Calculated properties

Q: What does r²SCAN+rVV10 give for the polar Pca2₁ phase of Hf0.5Zr0.5O2 with 6.25 cat.% Al and compensating vacancies on 1.56% of O sites (clamped to the polar phase's (111) plane at -2% biaxial strain, in its own lowest orientation, one quasi-random Hf15Zr15Al2O63 cell) (remark: the best-oriented polar phase is strongly distorted)?
A: The effective coordination number (ECN) of Al is 4.3, the mean Al bond length is 1.840 Å, the effective coordination number (ECN) of Hf is 6.4, the mean Hf bond length is 2.113 Å, the effective coordination number (ECN) of Zr is 6.5 and the mean Zr bond length is 2.130 Å.

Task: estimate the r²SCAN+rVV10 result for NaCl-type AlN with Lu substituting 33.3% of the cations (stress-free, one quasi-random Al32Lu16N48 cell).
Answer: effective coordination number (ECN) of Al 5.4, mean Al bond length 2.067 Å, effective coordination number (ECN) of Lu 5.7, mean Lu bond length 2.252 Å, effective coordination number (ECN) of N 5.3 and mean N bond length 2.115 Å

Task: estimate the r²SCAN+rVV10 result for wz-AlN with a cation-site La concentration of 4.17% (stress-free, one quasi-random Al46La2N48 cell).
Answer: effective coordination number (ECN) of Al 4.0, mean Al bond length 1.897 Å, effective coordination number (ECN) of La 4.0, mean La bond length 2.299 Å, effective coordination number (ECN) of N 3.9 and mean N bond length 1.898 Å

Task: estimate the r²SCAN+rVV10 result for Mg-Ti co-doped h-BN-like AlN (8.33% Mg, 8.33% Ti of cation sites), constrained to be planar (clamped to the wurtzite phase's (0001) plane at 0% biaxial strain, one quasi-random Al40Mg4Ti4N48 cell).
Answer: effective coordination number (ECN) of Al 3.6, mean Al bond length 1.836 Å, effective coordination number (ECN) of Mg 4.0, mean Mg bond length 1.966 Å, effective coordination number (ECN) of Ti 4.0 and mean Ti bond length 1.899 Å

Task: estimate the r²SCAN+rVV10 result for polar orthorhombic (Pca21) HfO2 with Al on 6.25% of the cation sites and Nb on 6.25% of the cation sites (stress-free, one quasi-random Hf28Al2Nb2O64 cell).
Answer: effective coordination number (ECN) of Al 5.7, mean Al bond length 1.963 Å, effective coordination number (ECN) of Hf 6.7, mean Hf bond length 2.124 Å, effective coordination number (ECN) of Nb 6.4 and mean Nb bond length 2.033 Å

Task: estimate the r²SCAN+rVV10 result for tetragonal (P42/nmc) Hf0.5Zr0.5O2 doped with Al on 6.25% of the cation sites, with compensating vacancies on 1.56% and uncompensated vacancies on 3.12% of the O sites (stress-free, one quasi-random Hf15Zr15Al2O61 cell).
Answer: effective coordination number (ECN) of Al 4.0, mean Al bond length 1.821 Å, effective coordination number (ECN) of Hf 6.4, mean Hf bond length 2.123 Å, effective coordination number (ECN) of Zr 6.2 and mean Zr bond length 2.150 Å

Q: What does r²SCAN+rVV10 give for layered hexagonal (held flat) AlN with Y on 8.33% of the cation sites, with the dopants confined to every second basal plane (stress-free, Al44Y4N48 cell)?
A: The effective coordination number (ECN) of Al is 4.4, the mean Al bond length is 1.955 Å, the effective coordination number (ECN) of Y is 4.9, the mean Y bond length is 2.177 Å, the effective coordination number (ECN) of N is 4.4 and the mean N bond length is 1.965 Å.

Q: What does r²SCAN+rVV10 give for Al0.67Sc0.33N:B (8.33 cat%), layered hexagonal structure with the layers fixed flat (clamped to the wurtzite phase's (0001) plane at +2% biaxial strain, one quasi-random Al28Sc16B4N48 cell)?
A: The effective coordination number (ECN) of Al is 3.9, the mean Al bond length is 1.919 Å, the effective coordination number (ECN) of Sc is 4.5, the mean Sc bond length is 2.092 Å, the effective coordination number (ECN) of B is 2.7 and the mean B bond length is 1.489 Å.

Task: estimate the r²SCAN+rVV10 result for wurtzite AlN with 16.7% Ca and 16.7% Zr on the cation sublattice ((0001) film at -2% biaxial strain, one quasi-random Al32Ca8Zr8N48 cell).
Answer: effective coordination number (ECN) of Al 3.9, mean Al bond length 1.898 Å, effective coordination number (ECN) of Ca 4.0, mean Ca bond length 2.263 Å, effective coordination number (ECN) of Zr 3.9 and mean Zr bond length 2.056 Å

Q: What does r²SCAN+rVV10 give for layered hexagonal (held flat) AlN with compensating vacancies on 4.17% of the cation sites and compensating vacancies on 4.17% of the N sites (stress-free, Al46N46 cell)?
A: The effective coordination number (ECN) of Al is 4.5, the mean Al bond length is 1.931 Å, the effective coordination number (ECN) of N is 4.5 and the mean N bond length is 1.932 Å.

Task: estimate the r²SCAN+rVV10 result for column-ordered Sc-substituted AlN (41.7% of cations, whole columns along c) in the layered hexagonal structure with the buckling fixed at zero (stress-free, Al28Sc20N48 cell).
Answer: effective coordination number (ECN) of Al 4.3, mean Al bond length 1.972 Å, effective coordination number (ECN) of Sc 4.9, mean Sc bond length 2.121 Å, effective coordination number (ECN) of N 4.5 and mean N bond length 2.028 Å

Task: estimate the r²SCAN+rVV10 result for Al0.83Sc0.17N:La (2.08 cat%), layered hexagonal structure with the layers fixed flat (stress-free, one quasi-random Al39Sc8LaN48 cell).
Answer: effective coordination number (ECN) of Al 4.5, mean Al bond length 1.965 Å, effective coordination number (ECN) of La 4.9, mean La bond length 2.281 Å, effective coordination number (ECN) of Sc 4.8 and mean Sc bond length 2.093 Å

Q: What does r²SCAN+rVV10 give for layered hexagonal (held flat) Al0.67Sc0.33N with Y on 16.7% of the cation sites (stress-free, one quasi-random Al24Sc16Y8N48 cell)?
A: The effective coordination number (ECN) of Al is 4.1, the mean Al bond length is 1.982 Å, the effective coordination number (ECN) of Sc is 4.8, the mean Sc bond length is 2.137 Å, the effective coordination number (ECN) of Y is 4.8 and the mean Y bond length is 2.253 Å.

Q: What does r²SCAN+rVV10 give for rock salt Al0.67Sc0.33N with Be on 12.5% of the cation sites and compensating vacancies on 4.17% of the N sites (stress-free, one quasi-random Al26Sc16Be6N46 cell)?
A: The effective coordination number (ECN) of Al is 5.4, the mean Al bond length is 2.040 Å, the effective coordination number (ECN) of Sc is 5.7, the mean Sc bond length is 2.167 Å, the effective coordination number (ECN) of Be is 3.0 and the mean Be bond length is 1.723 Å.

Q: What does r²SCAN+rVV10 give for wurtzite AlN with 8.33% Ca and 8.33% Si on the cation sublattice ((0001) film at 0% biaxial strain, one quasi-random Al40Ca4Si4N48 cell)?
A: The effective coordination number (ECN) of Al is 3.9, the mean Al bond length is 1.892 Å, the effective coordination number (ECN) of Ca is 4.0, the mean Ca bond length is 2.220 Å, the effective coordination number (ECN) of Si is 3.9 and the mean Si bond length is 1.786 Å.

Q: What does r²SCAN+rVV10 give for zinc blende AlN doped with 50% Ga on the cation sites (stress-free, one quasi-random Al24Ga24N48 cell)?
A: The effective coordination number (ECN) of Al is 4.0, the mean Al bond length is 1.890 Å, the effective coordination number (ECN) of Ga is 4.0, the mean Ga bond length is 1.944 Å, the effective coordination number (ECN) of N is 4.0 and the mean N bond length is 1.915 Å.